Calculated properties

Task: estimate the DD-RSH-CAM result for Pd on Li's site in ferroelectric LiTaO3 in R3c.
Answer: nearest-neighbour distance dNN of Pd (neighbour: O), charge +3 1.94 Å, off-center distance of the Pd dopant, charge state +3 0.33 Å, nearest-neighbour distance dNN of Pd (neighbour: O), charge +1 2.18 Å, off-center distance of the Pd dopant, charge state +1 0.14 Å, nearest-neighbour distance dNN of Pd (neighbour: O), charge 0 2.19 Å and off-center distance of the Pd dopant, charge state 0 0.07 Å

Task: estimate the RPBE result for diffusion of the pair of substitutional Ti and a vacancy on Ni sites along the Σ5 (210)[001] symmetric tilt grain boundary in CsCl-type NiAl (remark: not checked against measurements; the defect's lowest form includes an antisite, and might come apart).
Answer: defect segregation energy with respect to bulk NiAl (negative = bound) -1.22 eV

Q: What does DFT-HSE06 give for a Zr atom (bonded to 5 O at 1.98 to 2.20 Å; 8.6 Å from the defect's centre; 0.7 Å into the amorphous SiO2 from the SiO2/ZrO2 interface nearest the channel's upper face) at interstitial H (charge +1; 0.9 Å into the Si from the Si/SiO2 interface at the channel's upper face) in a stack of ZrO₂/SiO₂ bilayer on (001) silicon (remark: one small model of the interface)?
A: The q_Zr (IAO, ground state) is 1.73 e.

Q: What does DD-PBE0 on HSE06 geometries give for Sb on Hf's site in HfSiO4 in I41/amd (charge -2, spin 1/2, about D2d symmetry, nucleus: Hf with 8 O at 2.03 to 2.39 Å, 3.64 Å from the atom with the most spin, mean of 4 alike) (remark: this charge is never the stable one; the isotropic part lacks core polarization)?
A: The isotropic component of the ¹⁷⁷Hf hyperfine tensor is -4.09 MHz and the ¹⁷⁷Hf anisotropic hyperfine parameter b (A∥ = a + 2b) is -0.63 MHz.

Q: What does r²SCAN ΔSCF give for an In atom (with a share of the trapped electrons; neighbours O at 2.14, 2.17 and 2.30 Å; nearest metal Zn at 2.74 Å; 1.99 Å from the defect) at an O vacancy with one H 3.0 Å away (charge -1; as H on metal; the missing O was bonded to 2 Ga and 1 Zn; the metals nearest to the vacant site are Zn at 1.8 Å, In at 2.0 Å, In at 2.5 Å, Ga at 3.3 Å and Ga at 3.5 Å) in In-Ga-Zn oxide (amorphous, 2:3:1 metal atomic ratio) (remark: not checked against measurements; a learned potential made the glass; metals trap two of the electrons, and in HSE06 such forms are almost never as stable as charge +1; includes a lasting rearrangement of the glass; without the cell's charged background, about 0.2 eV higher per unit of positive charge)?
A: The In 3d core-level binding energy shift relative to the In average in the defect-free film is -0.38 eV.

Task: estimate the DD-r²SCAN result for the Hᵢ-Mg_Al complex in corundum (aluminum(III) oxide) (net spin 1 μB at charge +1 and 0 μB at charge 0, in a metastable form at charge +1) (remark: one charge is never the lowest (negative U); from an extrapolated curve; such values missed their lab check).
Answer: structural relaxation energy of the q = +1 state from the atomic positions of the q = 0 state 1.61 eV and Huang–Rhys factor on the q = +1 potential energy surface, starting from the q = 0 structure 26

Task: estimate the DFT-r2SCAN result for the Be_Al-B_Al complex in aluminium nitride (in its lowest form at each charge) (remark: not checked against measurements).
Answer: minimum principal component of the elastic dipole tensor for q = 0 (positive = expansive) -17.3 eV, median of the three elastic dipole tensor eigenvalues for the defect with charge 0 (positive when the crystal tends to expand) -16.0 eV and P1 in the 0 charge state (elastic dipole principal values ordered P1 ≥ P2 ≥ P3, positive for dilatation of the crystal) -10.8 eV

Task: estimate the r²SCAN+rVV10 result for the band of the W-Cl stretch of Cl bonded to Ru and W (one mode per cell) at the reacting site after the step WCl4* → WCl3* + Cl* (earlier: WCl5 dissociates at its bond to Cl) on clean (0001) surface of ruthenium (1.0 nm² cell) (remark: such values missed their lab check in r2SCAN+rVV10; the product may have lower forms).
Answer: harmonic frequency ω 321 cm⁻¹